crystal; symmetry; functional; calculated E_gap [eV]
Ba5SrO2(CO4)2; P21, no. 4; DFT-r2SCAN; 4.26